DFT results

With HSE06, we obtain for Fe(Cr) in CrN (chromium mononitride) [I4/m] (substituted fraction x = 1/12) (remark: doubtful: the cells may differ in a second way, such as a distortion that only some of them made, so their differences needn't come from the stated change) a density of states within about 0.4 eV of the Fermi energy of 0.324 states/eV per atom.
With r2SCAN, we obtain for LaPtNi2Pd2 [Cmmm] a density of states within about 0.4 eV of the Fermi energy of 0.902 states/eV per atom, a Voigt–Reuss–Hill shear modulus of 63.15 GPa, a Hill-averaged Young's modulus of 166.7 GPa, an energy relative to the composition-weighted average of LaPtPd4 and LaPtNi4 in their Cmmm forms of 30.54 meV per atom, a Poisson's ratio (Hill) of 0.320 and an aggregate compressional wave velocity VP of 4.663 km s⁻¹.
Calculations on VPd2Ag [Cmmm] with LDA (VWN) yield a density of states within about 0.4 eV of the Fermi energy of 0.891 states/eV per atom.
Calculations on MnGaGe [P4/nmm] with LDA yield a density of states within about 0.4 eV of the Fermi energy of 0.566 states/eV per atom, a spin polarization near EF of 4.16 % and a maximum spin magnetic moment on a single atom of 2.664 μB. In experiments on MnGaGe (P4/nmm), the ordered moment is 1.66 μB (Cu2Sb type, for Mn, M(I) site).
With PBEsol, we obtain for HfTa3C3 [R3m] a density of states within about 0.4 eV of the Fermi energy of 0.413 states/eV per atom.
With SOGGA, we obtain for neutral V(Zr) (3-fold site) in Zr3C2S [P63/mmc] (calculated in a cell of 48 atoms) a density of states within about 0.4 eV of the Fermi energy of 0.211 states/eV per atom.
With OFR2, we obtain for Pt2CuGa [P4/mmm] a density of states within about 0.4 eV of the Fermi energy of 0.237 states/eV per atom.
With HSE06, we obtain for TaVMn [Imma] (remark: doubtful: the cells may be in different spin or electronic states, so their differences needn't come from the stated change) a density of states within about 0.4 eV of the Fermi energy of 0.475 states/eV per atom.
With SOGGA, we obtain for TiRu2IrCo4 [C2/m] a density of states within about 0.4 eV of the Fermi energy of 1.286 states/eV per atom.
Calculations on Fe15Ni [Pm-3m] with MS-PBEl yield a density of states within about 0.4 eV of the Fermi energy of 0.870 states/eV per atom, a spin polarization near EF of -16.66 % and a maximum spin magnetic moment on a single atom of 2.601 μB.
With PBEsol, we obtain for Co(Pd) in Heusler TiPd2Sn [Fm-3m] (substituted fraction x = 1/16) a density of states within about 0.4 eV of the Fermi energy of 0.628 states/eV per atom.
Calculations on Nb3Au2 [I4/mmm] with LAK yield a density of states within about 0.4 eV of the Fermi energy of 0.645 states/eV per atom.